Simulation summary

Task: estimate the RPBE + transition-state theory with r²SCAN vibrations result for adsorbed atomic Nb on Al-terminated Al3Nb(110) (D0_22 structure) (ideal cut, lowest-energy termination) (remark: the same calculation in r2SCAN missed its lab check on pure metals' adatoms; its lowest form is Nb on Al's site plus Al adatom; uses lower magnetic states in which it wasn't relaxed).
Answer: log10[Dd (cm²/s)] across [-110] at T = 300 °C -14.6, log10 surface mass diffusivity δD [cm³/s], stoichiometric crystal, across [-110], 100 °C -53.8, log10 surface mass diffusivity δD [cm³/s], stoichiometric crystal, across [-110], 300 °C -38.0 and log10 surface mass diffusivity δD [cm³/s], stoichiometric crystal, across [-110], 400 °C -33.6

Q: What does r²SCAN + transition-state theory with r²SCAN vibrations give for V_Zr–V_Si complex in tetragonal Zr2Si (space group #140) (remark: this method missed its lab check on diffusion in compounds; its lowest form is 2 × Si vacancy plus Si on Zr's site; a lower path may exist; uses lower magnetic states in which it wasn't relaxed)?
A: The log10 of the defect diffusivity in the basal plane in cm²/s at 300 °C is -16.6.

Task: estimate the RPBE + transition-state theory with r²SCAN vibrations result for the vacancy left by removing one Sc atom from the Sc/Si-terminated (001) surface of CrB-type ScSi (ideal cut) (remark: the same calculation in r2SCAN missed its lab check on pure metals' adatoms; a lower path may exist).
Answer: log10[Dd (cm²/s)] across [100] at T = 300 °C -23.5, log10 surface mass diffusivity δD [cm³/s], stoichiometric crystal, across [100], 100 °C -56.7, log10 surface mass diffusivity δD [cm³/s], stoichiometric crystal, across [100], 300 °C -39.9 and log10 surface mass diffusivity δD [cm³/s], stoichiometric crystal, across [100], 400 °C -35.3

Task: estimate the PBEsol + transition-state theory with r²SCAN vibrations result for Li_Al-V_Al pair in cubic LiAl3 (space group #221) (remark: the same calculation in r2SCAN missed its lab check on diffusion in compounds).
Answer: lg D of the migrating defect, D in cm² s⁻¹, 300 °C -8.1

Task: estimate the r²SCAN + transition-state theory with r²SCAN vibrations result for Ir_Al-V_Al pair in cubic AlIr (space group #221) (remark: this method missed its lab check on diffusion in compounds; an unusually small prefactor, for which the harmonic approximation is untested).
Answer: lg D of the migrating defect, D in cm² s⁻¹, 300 °C -18.9

Task: estimate the RPBE + transition-state theory with r²SCAN vibrations result for V_Lu–V_Si complex in orthorhombic LuSi (space group #63) (remark: the same calculation in r2SCAN missed its lab check on diffusion in compounds; a lower path may exist).
Answer: base-10 logarithm of the a-axis defect diffusivity in cm²/s at 300 °C -15.6

Q: What does RPBE + transition-state theory with r²SCAN vibrations give for interstitial aluminum (Al_i) in orthorhombic TiAl2 (space group #65) (with the a axis shorter than b) (remark: the same calculation in r2SCAN missed its lab check on diffusion in compounds; the barrier is too low for transition-state theory)?
A: The base-10 logarithm of the a-axis defect diffusivity in cm²/s at 300 °C is -2.4.

Q: What does r²SCAN + transition-state theory with r²SCAN vibrations give for Si vacancy in PdSi (space group Pnma) (remark: this method missed its lab check on diffusion in compounds)?
A: The log10(D_defect,b / cm² s⁻¹) at 300 °C is -9.9.

Q: What does RPBE + transition-state theory with r²SCAN vibrations give for Y_Si-V_Si pair in orthorhombic YSi (space group #63) (remark: the same calculation in r2SCAN missed its lab check on diffusion in compounds; a lower path may exist)?
A: The log10(D_defect,b / cm² s⁻¹) at 300 °C is -32.7.

Task: estimate the r²SCAN + transition-state theory with r²SCAN vibrations result for the Cu adatom on Al-terminated θ-CuAl2(211) (ideal cut, lowest-energy termination) (remark: this method missed its lab check on pure metals' adatoms; a lower path may exist; this ideal face wouldn't be stable in equilibrium).
Answer: log10[Dd (cm²/s)] across [-111] at T = 300 °C -11.3

Task: estimate the r²SCAN + transition-state theory with r²SCAN vibrations result for interstitial aluminum (Al_i) in cubic YAl2 (space group #227) (remark: this method missed its lab check on diffusion in compounds).
Answer: lg D of the migrating defect, D in cm² s⁻¹, 300 °C -4.8

Task: estimate the r²SCAN + transition-state theory with r²SCAN vibrations result for Al_Cu-V_Cu pair in monoclinic AlCu (space group #12) (cell with β = 125°) (remark: this method missed its lab check on diffusion in compounds; a lower path may exist; the path runs obliquely to this direction).
Answer: log₁₀ of the defect's own diffusivity parallel to c (cm²/s, not multiplied by defect concentration) at 300 °C -16.1

Task: estimate the PBEsol + transition-state theory with r²SCAN vibrations result for Si_Ir-V_Ir pair in orthorhombic IrSi (space group #62) (remark: the same calculation in r2SCAN missed its lab check on diffusion in compounds; the perfect crystal would probably distort at 0 K; a lower path may exist; the crystal distorts easily, so it may depend on the cell).
Answer: log10(D_defect,b / cm² s⁻¹) at 300 °C -25.0

Task: estimate the r²SCAN + transition-state theory with r²SCAN vibrations result for interstitial aluminum (Al_i) in hexagonal IrAl3 (space group #194) (remark: this method missed its lab check on diffusion in compounds; may depend on the cell's size; may not be converged with the cell's size; uses lower magnetic states in which it wasn't relaxed; the crystal distorts easily, so it may depend on the cell).
Answer: log10 of the defect diffusivity in the basal plane in cm²/s at 300 °C -9.0

Task: estimate the RPBE + transition-state theory with r²SCAN vibrations result for a missing zirconium atom (V_Zr) in orthorhombic AlZr (space group #63) (remark: the same calculation in r2SCAN missed its lab check on diffusion in compounds; its lowest form is Al vacancy plus Al on Zr's site).
Answer: base-10 logarithm of the a-axis defect diffusivity in cm²/s at 300 °C -16.0

Q: What does RPBE + transition-state theory with r²SCAN vibrations give for interstitial Si in ZrSi (space group Cmcm) (remark: the same calculation in r2SCAN missed its lab check on diffusion in compounds)?
A: The base-10 logarithm of the a-axis defect diffusivity in cm²/s at 300 °C is -13.7.